K2TlPO4 (Imm2) / r2SCAN (remark: without LO-TO splitting) / highest optical phonon frequency at Γ 1018 cm⁻¹
Ag-Cu-Al compound Ag2CuAl (P2/m) / PBEsol / lattice constant a 4.652 Å / lattice parameter b 2.873 Å / c-axis length 4.720 Å / density ρ 8.481 g/cm3 / mean nearest-neighbor separation 2.734 Å / conventional-cell β 108.1 °
CdSnAsSb (R3m) / r²SCAN+D3(BJ) / density of states within about 0.2 eV of the Fermi energy 0.035 states/eV per atom
Li4CuNBrCl (Imm2) / LDA (remark: doubtful: it includes the strain energy of another functional's geometry) / E_f -1.17 eV atom⁻¹
potassium sodium silver oxide (K4NaAg3O4) (I-42m) / WC / E_f -0.77 eV atom⁻¹
aluminum gallium zinc oxide (AlGaZnO4) (R3m) / r²SCAN+D3(BJ) / calculated band gap 2.52 eV
In3Al2N4Sb (R3m) / PET-MAD-S 1.6 (machine-learned potential) / C11 188.1 GPa / C12 88.34 GPa / C13 22.79 GPa / C33 136.4 GPa / C44 -14.35 GPa
In3P2As (Pmm2) / r2SCAN / lattice constant a 4.225 Å / lattice parameter b 12.68 Å / c-axis length 5.966 Å / density ρ 5.002 g/cm3 / mean nearest-neighbor separation 2.573 Å